Simulation summary

Cd2SeS (P-4m2) / LDA (remark: doubtful: it includes the strain energy of another functional's geometry) / alloy formation enthalpy from the F-43m parent compounds CdS and CdSe: 5.762 meV/atom